Calculated properties

Task: estimate the WC result for Cr2GaC MAX phase (P63/mmc).
Answer: average DOS within approximately ±0.2 eV of the Fermi level 0.849 states/eV per atom

Task: estimate the r²SCAN result for ZrTi₂Si₂ (P4/mbm, #127) (-1% uniaxial strain along [001]).
Answer: average volume per atom 16.2 Å^3/atom